Calculated properties

HSE06 hybrid DFT run on interstitial carbon close to the interface of nitridated SiO2 on the polar faces of 4H-SiC, 0.6 Å into the amorphous SiO2 from interface 2, the C face, (000-1), of 4H-SiC against nitrided SiO2, bonded to 1 C + 3 Si at charge +2, bonded to 1 C + 2 Si at charge -4 (remark: one site in one model; a metastable level; includes a wider rearrangement of the stack; its depth differs with its charge; this method missed its lab check; includes rebonding) finished: Franck–Condon level for +1 → 0 above the valence band top of 4H-SiC = 2.55 eV, ionic relaxation energy in charge state 0 after a vertical transition from charge state +1 = 2.42 eV, ΔQ (+1/0) = 7.8 amu^½ Å